Computed values

* α-SnO [P4/nmm]: PBEsol net magnetization 0.00 μ_B/atom